Relaxed structures from a DFT study of a recoiling B atom in BN; hexagonal BN structure, bonded to 3 N, 192-atom cell at 0 K, at r2SCAN+rVV10's lattice, 3° from pointing at a bonded neighbour, on a line that passes 0.1 Å from the N atom 1.4 Å ahead

They can include metastable forms, forms that only their symmetry keeps from distorting, and reference structures, such as a clean host or a free molecule. Many lattices were held, and may come from another functional. Learned potentials proposed many of the starting structures, and made any amorphous part.

A supercell after a recoil (96 B and 96 N atoms), relaxed in r2SCAN:
192
Lattice="0 0 12.9958 7.4954 8.6549 6.4979 -7.4954 8.6549 6.4979" pbc="T T T"
B -0.077 1.314 1.639
N 2.391 5.743 4.843
N 4.888 5.743 4.848
N -0.109 1.415 4.92
B -0.108 2.858 4.915
B 2.39 2.858 4.887
N -1.356 3.579 4.922
N 1.141 3.579 4.888
B -3.855 5.02 4.912
B -1.356 5.022 4.901
B 1.142 5.024 4.873
B 3.638 5.022 4.857
N -2.606 5.743 4.901
N -0.107 5.743 4.878
N 3.743 9.303 7.32
B -0.041 1.373 8.125
N -0.038 2.817 8.122
B -1.29 3.533 8.121
B 1.213 3.546 8.122
N -3.79 4.974 8.123
N -1.29 4.976 8.12
N 1.216 4.988 8.119
N 3.724 5.01 8.124
B -2.539 5.696 8.122
B -0.037 5.701 8.119
B 2.466 5.728 8.119
B 4.972 5.745 8.127
N -5.037 7.138 8.128
N -2.541 7.14 8.122
N -0.043 7.141 8.118
N 2.462 7.157 8.115
N 5 7.21 8.127
B -6.275 7.851 8.132
B -3.786 7.859 8.126
B -1.288 7.861 8.121
B 1.21 7.864 8.117
B 3.711 7.939 8.124
B 6.23 7.913 8.132
N -6.321 9.289 8.135
N -3.801 9.3 8.127
N -1.289 9.302 8.121
N 1.219 9.298 8.118
B -5.05 10.018 8.132
B -2.54 10.021 8.125
B -0.024 10.018 8.121
B 2.515 10.001 8.127
B 4.817 10.004 8.132
N 3.733 9.296 8.931
N -1.357 3.579 11.348
N -0.109 1.415 11.352
B -0.109 2.859 11.36
B 2.391 2.858 11.393
N 1.141 3.579 11.39
B -3.856 5.02 11.361
B -1.358 5.022 11.372
B 1.141 5.022 11.399
B 3.639 5.022 11.415
N -2.607 5.743 11.373
N -0.108 5.743 11.394
N 2.39 5.742 11.423
N 4.889 5.743 11.422
B -5.104 7.185 11.387
B -2.605 7.185 11.386
B -0.107 7.186 11.404
B 2.391 7.186 11.448
N -6.355 7.906 11.395
N -3.856 7.907 11.386
N -1.357 7.907 11.396
N 1.141 7.907 11.431
N 6.137 7.907 11.437
B -6.355 9.349 11.403
B -3.856 9.349 11.387
B -1.356 9.35 11.4
B 1.142 9.35 11.442
N -5.106 10.07 11.387
N -2.607 10.07 11.39
N -0.109 10.071 11.418
B -2.606 11.513 11.385
B -0.108 11.513 11.409
B 2.39 11.512 11.444
N -3.856 12.234 11.374
N -1.358 12.235 11.391
N 1.141 12.235 11.42
N 3.64 12.234 11.433
B -1.359 13.678 11.373
B 1.141 13.676 11.4
N -0.109 14.399 11.382
N 2.391 14.398 11.402
B 4.886 7.186 11.454
N 3.639 7.904 11.499
B 3.638 9.348 11.492
B 6.135 9.35 11.457
N 2.389 10.071 11.488
N 4.889 10.071 11.499
B 4.889 11.512 11.451
N -0.086 2.744 14.636
B -1.318 3.513 14.636
B 1.183 3.498 14.635
N 1.189 4.944 14.634
N -3.789 4.976 14.632
N -1.299 4.957 14.635
N 3.696 4.964 14.629
B -2.544 5.694 14.632
B -0.052 5.682 14.633
B 2.444 5.679 14.63
N -5.039 7.142 14.628
N -2.541 7.138 14.629
N -0.048 7.128 14.629
N 2.447 7.125 14.628
N 4.951 7.133 14.625
B -6.288 7.863 14.627
B -3.789 7.863 14.627
B -1.293 7.859 14.629
B 1.201 7.853 14.627
B 3.699 7.852 14.625
B 6.202 7.857 14.624
N -6.286 9.309 14.625
N -3.788 9.309 14.627
N -1.293 9.306 14.628
N 1.202 9.299 14.625
N 3.701 9.297 14.623
N 6.204 9.302 14.622
B -5.035 10.035 14.625
B -2.54 10.033 14.627
B -0.044 10.027 14.627
B 2.453 10.021 14.623
B 4.952 10.021 14.621
N -5.03 11.482 14.623
N -2.538 11.481 14.627
N -0.044 11.474 14.627
N 2.453 11.468 14.622
N 4.954 11.465 14.619
B -3.781 12.215 14.624
B -1.291 12.201 14.628
B 1.205 12.193 14.625
B 3.705 12.185 14.621
N 1.203 13.642 14.625
N -1.288 13.655 14.628
B 2.459 14.348 14.623
B -0.044 14.366 14.628
N -0.043 15.829 14.629
B 2.391 7.187 17.808
B 4.886 7.186 17.806
N 1.142 7.907 17.823
N 3.64 7.905 17.754
N 6.137 7.907 17.827
B 3.638 9.349 17.761
B 1.143 9.35 17.814
B 6.135 9.35 17.805
N -0.108 10.071 17.844
N 2.389 10.072 17.764
N 4.89 10.072 17.756
B 2.39 11.511 17.814
B 4.889 11.512 17.809
N 1.141 12.234 17.846
N 3.64 12.233 17.827
B -5.104 7.185 17.89
B -2.605 7.185 17.886
B -0.107 7.187 17.859
N -6.355 7.907 17.881
N -3.855 7.906 17.891
N -1.357 7.907 17.87
B -6.354 9.35 17.871
B -3.855 9.349 17.886
B -1.356 9.351 17.866
N -5.105 10.07 17.888
N -2.607 10.071 17.881
B -2.606 11.513 17.887
B -0.108 11.512 17.858
N -3.856 12.234 17.901
N -1.358 12.235 17.88
B -1.358 13.677 17.899
B 1.141 13.675 17.873
N -0.108 14.398 17.893
N 2.39 14.398 17.872
B -0.109 15.84 17.908
N 4.955 11.449 21.134
N -5.057 11.452 21.13
N -2.547 11.462 21.123
N -0.04 11.464 21.121
N 2.466 11.471 21.127
B -3.796 12.179 21.127
B -1.289 12.181 21.123
B 1.217 12.179 21.125
B 3.699 12.189 21.131
N -1.294 13.626 21.125
N 1.208 13.628 21.127
B -2.545 14.345 21.125
B -0.041 14.348 21.126
B 2.455 14.351 21.127
N -0.042 15.793 21.125
B -0.11 15.841 24.36

A supercell after a recoil (96 B and 96 N atoms), relaxed in r2SCAN:
192
Lattice="0 0 12.9958 7.4954 8.6549 6.4979 -7.4954 8.6549 6.4979" pbc="T T T"
B -0.198 1.183 1.611
B -2.518 2.909 4.916
N 1.218 3.57 4.922
B -3.787 5.012 4.886
B -1.279 5.03 4.918
B 1.216 5.015 4.886
B 3.712 5.009 4.867
N -2.536 5.732 4.888
N -0.032 5.739 4.882
N 2.462 5.731 4.857
N 4.959 5.728 4.863
N -0.007 1.404 5.011
B -0.021 2.852 4.971
N -1.27 3.588 4.973
N 1.101 9.318 7.934
N 3.585 9.35 7.914
B 2.335 10.049 7.924
N 2.407 7.174 7.989
N 4.96 7.273 8.034
B 1.141 7.878 7.989
B 3.653 7.925 7.979
B -0.143 10.035 8.015
N -0.104 2.825 8.145
N 2.403 2.844 8.13
B -1.357 3.536 8.134
B 1.149 3.555 8.13
N -3.849 4.966 8.125
N -1.35 4.978 8.121
N 1.157 4.999 8.096
N 3.671 5.039 8.082
B -2.601 5.693 8.12
B -0.1 5.707 8.093
B 2.407 5.735 8.058
B 4.926 5.792 8.076
N -5.086 7.121 8.12
N -2.601 7.135 8.107
N -0.105 7.148 8.052
B -6.32 7.834 8.114
B -3.848 7.852 8.115
B -1.358 7.863 8.074
B 6.251 8.015 8.07
N -6.372 9.267 8.115
N -3.875 9.293 8.117
N -1.382 9.306 8.063
B -5.131 10.004 8.128
B -2.632 10.022 8.101
B -0.114 1.38 8.154
B 4.513 10.152 8.699
N 4.532 9.605 9.994
B 3.67 9.265 11.137
N 5.037 10.098 11.326
N -0.042 1.397 11.371
B -0.043 2.838 11.384
B 2.456 2.839 11.382
N -1.291 3.561 11.385
N 1.206 3.556 11.396
B -3.786 5.005 11.369
B -1.29 5.003 11.386
B 1.205 4.998 11.425
N -2.539 5.726 11.373
N -0.043 5.722 11.405
B -5.032 7.167 11.394
B -2.536 7.168 11.375
B -0.039 7.167 11.405
N -6.279 7.891 11.433
N -3.785 7.89 11.381
N -1.29 7.889 11.382
N 1.205 7.884 11.432
B -3.778 9.332 11.39
B -1.287 9.332 11.387
B 1.206 9.332 11.414
N -5.023 10.057 11.418
N -2.535 10.056 11.379
N -0.045 10.054 11.408
N 2.439 10.05 11.372
B -5.027 11.5 11.406
B -2.535 11.498 11.379
B -0.039 11.495 11.394
B 2.455 11.479 11.379
N -3.783 12.221 11.379
N -1.288 12.22 11.38
N 1.212 12.217 11.397
N 3.713 12.221 11.383
B -1.288 13.661 11.372
B 1.21 13.658 11.384
N -0.038 14.38 11.375
N 2.46 14.382 11.378
B 3.705 5 11.45
N 2.452 5.71 11.477
B 2.455 7.154 11.499
B 4.943 7.162 11.51
N 3.695 7.852 11.547
N 6.212 7.889 11.504
B -6.258 9.331 11.459
B 6.275 9.316 11.486
N 2.344 2.783 14.647
N -1.39 4.943 14.626
N -3.891 5 14.56
B -2.629 5.693 14.601
B -0.144 5.668 14.635
N -2.623 7.139 14.612
N -0.133 7.119 14.631
N -5.125 7.158 14.613
B 1.117 7.846 14.635
B 3.61 7.846 14.646
B -6.371 7.877 14.641
B -3.868 7.871 14.614
B -1.373 7.859 14.621
N -3.861 9.319 14.625
N -1.368 9.307 14.622
N 1.125 9.295 14.625
N 3.623 9.293 14.641
N 6.128 9.307 14.642
B -5.105 10.049 14.637
B -2.611 10.042 14.622
B -0.118 10.027 14.62
B 2.376 10.016 14.623
B 4.874 10.017 14.641
N -2.604 11.493 14.617
N -0.115 11.477 14.618
N 2.384 11.462 14.621
N 4.887 11.462 14.619
B -3.84 12.238 14.611
B -1.358 12.215 14.613
B 1.138 12.189 14.618
B 3.636 12.178 14.622
N 1.144 13.633 14.619
N -1.351 13.668 14.603
B 2.399 14.338 14.621
B -0.101 14.367 14.61
N -0.087 15.813 14.606
N -0.202 2.675 14.665
B -1.415 3.487 14.695
B 1.065 3.453 14.659
N 1.088 4.916 14.662
N 3.601 4.96 14.665
B 2.342 5.662 14.662
B 4.853 5.692 14.66
N 2.358 7.114 14.654
N 4.864 7.135 14.666
B 6.115 7.862 14.657
N -6.359 9.322 14.65
B -0.036 7.181 17.837
B 2.461 7.174 17.837
N -1.289 7.895 17.833
N 1.212 7.897 17.817
N 3.709 7.892 17.844
B -3.788 9.334 17.85
B -1.289 9.338 17.823
B 1.21 9.339 17.815
N -2.54 10.055 17.837
N -0.041 10.058 17.81
N 2.458 10.057 17.826
B -0.041 11.499 17.833
B 2.458 11.498 17.841
N 1.208 12.22 17.84
B -5.037 7.17 17.866
B -2.538 7.176 17.855
B 4.957 7.171 17.856
N -6.286 7.889 17.868
N -3.788 7.891 17.856
N 6.207 7.89 17.859
B -6.288 9.332 17.866
B 3.709 9.336 17.851
B 6.204 9.332 17.866
N -5.039 10.052 17.861
N 4.957 10.054 17.858
B -2.54 11.497 17.861
B 4.956 11.495 17.871
N -3.79 12.213 17.891
N -1.291 12.218 17.86
N 3.707 12.218 17.862
B -1.29 13.659 17.913
B 1.209 13.661 17.871
N -0.039 14.382 17.908
N 2.46 14.382 17.871
N -2.537 14.374 17.972
B -0.035 15.821 17.951
N -0.147 11.478 21.048
N 2.342 11.493 21.019
N -2.644 11.464 21.115
B -3.9 12.174 21.142
B -1.395 12.192 21.104
B 1.099 12.207 21.052
B 3.588 12.222 21.093
N -1.39 13.635 21.14
N 1.108 13.648 21.096
B -0.14 14.362 21.132
B 2.357 14.372 21.082
N -0.128 15.806 21.152
N 4.817 11.502 21.284
B -0.04 15.823 24.364
